{"formula": "2H-aluminum nitride", "case": "Zn-Li pair (Zn_Al–Li_Al), charge 0, spin 3/2, about Cs symmetry, nucleus: N with 3 Al at 1.86 to 1.87 Å and 1 Li at 2.02 Å, 3.29 Å from the atom with the most spin", "xc": "hybrid DFT (HSE06)", "nitrogen-14 hyperfine interaction tensor eigenvalue closest to zero [MHz]": 2.80, "principal component of A(¹⁴N) with the second-largest magnitude [MHz]": 3.09, "largest-magnitude principal component of the nitrogen-14 hyperfine interaction [MHz]": 9.75, "core spin-polarisation contribution to the ¹⁴N Fermi contact term [MHz]": -3.04}